crystal & space group & case & functional & remark & result \\
\hline
monoclinic Sr$_2$MnO$_3$ (strontium manganese oxide) & C2/c & -1% equibiaxial strain in (001) & r²SCAN & not the ground state & calculated electronic band gap 1.13 eV \\
tetragonal intermetallic Sc$_2$OsPd & P4/mmm & - & PBEsol & - & N(E) within ~0.2 eV of E$_F$ 0.313 states/eV per atom; VRH shear modulus G 66.58 GPa; Hill-averaged Young's modulus 173.9 GPa; elastic modulus C$_{11}$ 254.1 GPa; elastic modulus C$_{12}$ 99.86 GPa; elastic modulus C$_{13}$ 105.5 GPa \\
monoclinic intermetallic CoFePdNi & P2/m & - & SevenNet-0 (machine-learned potential) & without LO-TO splitting & maximum zone-center phonon frequency (no LO-TO splitting) 258 cm-1 \\
tetragonal PbHgSe$_2$ (lead mercury selenide) & I-42d & lattice parameters set to CdHgSe$_2$ values & evGW0@r2SCAN & - & calculated minimum vertical band gap 1.633 eV \\
C22H10Cl4N2 & P-1 & at 2 GPa & HSE06+D3(BJ) & - & calculated minimum vertical band gap 2.030 eV \\
orthorhombic Zr$_3$CuAs (zirconium copper arsenide) & Cmcm & - & BEEF-vdW & - & heat of formation -0.39 eV/atom \\
hexagonal ZnPbSn$_4$N$_2$ (zinc lead tin nitride) & P-6m2 & - & HSE06 & doubtful: it includes the strain energy of another functional's geometry & heat of formation 0.45 eV/atom \\
C20H16Br2 & P-1 & +1.6% biaxial strain in the (001) plane & HSE06+D3 & - & calculated minimum vertical band gap 4.390 eV; energy relative to the unstrained structure 0.026 meV/atom; half-trace of the in-plane stress tensor (compression negative) 0.270 GPa \\
triclinic C$_3$H$_3$N$_3$S$_3$ & P-1 & - & r2SCAN+D3(BJ) & - & lowest optical phonon frequency at Γ (imaginary shown as negative) 23.09 cm-1 \\
tetragonal intermetallic Ta$_5$Nb$_4$ & I4/mmm & - & r²SCAN & - & unit cell dimension a 9.913 angstrom; lattice constant c 3.305 angstrom; crystal density 13.05 g/cc; mean nearest-neighbour distance 2.848 angstrom; minimum distance from Nb to its nearest neighbors 2.830 angstrom; d$_{max}$ from Nb to its first coordination shell 2.878 angstrom \\
tetragonal Sc$_4$BiSe$_3$ (scandium bismuth selenide) & I4/mmm & - & r²SCAN & - & N(E) within ~0.2 eV of E$_F$ 0.533 states/eV per atom; VRH shear modulus G 43.19 GPa; Hill-averaged Young's modulus 109.6 GPa; elastic modulus C$_{11}$ 182.3 GPa; elastic modulus C$_{12}$ 25.82 GPa; elastic modulus C$_{13}$ 26.29 GPa \\
orthorhombic intermetallic LaNi$_3$PtAl$_6$ & Amm2 & - & PBEsol & - & V/N 15.3 Å3/atom \\